Computed values

The etch step (*O)SiF3 + HCl(g) → *OH + SiClF3(g) (HCl breaking the last Si-O back bond; once the site has reacted with 1 HF) on α-quartz SiO<sub>2</sub>(0001) with a surface F density of 9.7 nm⁻² (1.44 nm² cell) was studied in r2SCAN+rVV10, where its Si-Cl distance at the transition state (a bond that the reaction forms) equals 2.48 Å, its O-H distance at the transition state (a bond that the reaction forms) equals 1.17 Å, its chlorine–hydrogen separation in the transition state for the bond that breaks equals 1.61 Å, its silicon–oxygen separation in the transition state for the bond that breaks equals 1.74 Å and its lower limit for the imaginary reaction-coordinate frequency of the activated complex equals 641 cm⁻¹.
The etch step (*Si)SiCl3 + *Ge-Cl → *Si-*Ge + SiCl4(g), where the two that stay were already bonded before the step (SiCl4 leaving, with a neighbour's Cl; once the site has reacted with 2 HCl) on (100)-(2×1) Si<sub>0.5</sub>Ge<sub>0.5</sub> with one Cl on each dimer atom (1.22 nm² cell) was studied in r2SCAN+rVV10 (remark: includes the strain of a crowded layer; one random arrangement of the alloy), where its interatomic Si-Cl distance in the activated complex (bond made by the reaction) equals 2.34 Å, its germanium-chlorine distance in the transition-state geometry, for the bond that breaks equals 2.33 Å, its Si-Si distance at the transition state, a bond that the reaction breaks equals 3.41 Å and its lower bound on the barrier's imaginary frequency along the reaction coordinate at the transition state equals 118 cm⁻¹.
The etch step (*Si)3Si(OH) + HCl(g) → (*Si)3SiCl + H2O(g) (HCl replacing OH) on Si(111), with one OH on each top Si atom (1.15 nm² cell) was studied in r2SCAN+rVV10 (remark: the saddle covers only a later part of the step), where its Si-Cl distance at the transition state (a bond that the reaction forms) equals 2.48 Å, its O-H distance at the transition state (a bond that the reaction forms) equals 0.97 Å, its chlorine–hydrogen separation in the transition state for the bond that breaks equals 2.59 Å and its silicon–oxygen separation in the transition state for the bond that breaks equals 1.95 Å.
The reaction Si2Cl6 → Si(SiCl3)Cl2* + Cl* on bare Cu(111) surface (0.88 nm² cell) was studied in r2SCAN+rVV10, where its Si–Cl separation at the saddle point for the bond that breaks equals 2.15 Å, its lower bound for the imaginary normal-mode frequency of the first-order saddle point equals 128 cm⁻¹ and its zero-point energy correction to the transition-state energy relative to the separated reactants equals -0.03 eV.
The reaction Cl* + SiMe3* → SiMe3Cl (ligand's removal by a reducing agent's fragment; following SiMe3Cl → SiMe3* + Cl*; the grafted Si is bonded to one Pt of the surface) on bare Pt(111) (1.07 nm² cell) was studied in r2SCAN+rVV10 (remark: its electronic state is in doubt), where its R(Si-Cl) in the transition-state geometry, new bond equals 2.45 Å, its transition-state interatomic distance of the Si–Pt bond broken in the reaction equals 2.81 Å, its TS bond length r(Cl–Pt), shortest of 3 bonds broken in the reaction equals 2.32 Å, its length of the longest of 3 scissile Cl–Pt bonds in the TS geometry equals 3.87 Å and its lower bound on the size of the imaginary frequency along the reaction coordinate at the TS equals 138 cm⁻¹.
Within r2SCAN+rVV10, the reaction Cl* + SiMe3* → SiMe3Cl (ligand's removal by a reducing agent's fragment; following SiMe3Cl → SiMe3* + Cl*; the grafted Si is bonded to three W of the surface) on W(110) clean surface (1.13 nm² cell) is found to have a R(Si-Cl) in the transition-state geometry, new bond of 2.41 Å, a TS bond length r(Si–W), shortest of 3 bonds broken in the reaction of 3.94 Å, a length of the longest of 3 scissile Si–W bonds in the TS geometry of 5.58 Å, a TS bond length r(Cl–W), shortest of 3 bonds broken in the reaction of 2.54 Å, a length of the longest of 3 scissile Cl–W bonds in the TS geometry of 4.37 Å and a TS bond length of the shorter of the two C–W bonds that are cleaved of 4.54 Å.